Simulation summary

tetragonal Sc3CuAl2 (space group P4/mmm) / HSE06 (remark: without LO-TO splitting) / top optical phonon: 287 cm⁻¹
tetragonal HgCaC4N4S4 (space group I-4) / r2SCAN (remark: without LO-TO splitting) / top optical phonon: 2167 cm⁻¹
cubic Mg3TlN (space group Pm-3m) / PBEsol (remark: without LO-TO splitting) / top optical phonon: 430 cm⁻¹
RbLiCu2Br4 (space group I222) / r2SCAN (remark: without LO-TO splitting) / top optical phonon: 304 cm⁻¹
rhombohedral Cu3AsSe3S (space group R3m), under 4 GPa / PBEsol (remark: without LO-TO splitting) / top optical phonon: 337 cm⁻¹
rhombohedral GaAlP2 (space group R3m), (0001) plane strained biaxially by +1.5% / PET-OMAD-S (machine-learned potential) (remark: without LO-TO splitting) / top optical phonon: 418 cm⁻¹
monoclinic AgTaO3 (silver tantalate) (space group C2/m) / r2SCAN (remark: without LO-TO splitting) / top optical phonon: 927 cm⁻¹
trigonal HfSiCSn (space group P3m1) / PBEsol (remark: without LO-TO splitting) / top optical phonon: 857 cm⁻¹
monoclinic Cu4Hg2SiGeS8 (space group Pm), +0.5% uniaxial deformation along [100] / HSE06 (remark: without LO-TO splitting) / top optical phonon: 515 cm⁻¹
tetragonal YLuAgO2 (space group I4mm) / PBEsol (remark: without LO-TO splitting) / top optical phonon: 539 cm⁻¹
tetragonal SrAg2S2 (space group I4_1/amd), under uniaxial strain of +2% in the [110] direction, other dimensions fixed / HSE06 (remark: without LO-TO splitting) / top optical phonon: 336 cm⁻¹
hexagonal MgAgSn (space group P6_3/mmc) / MACE-MPA-0 (machine-learned potential) (remark: without LO-TO splitting) / top optical phonon: 221 cm⁻¹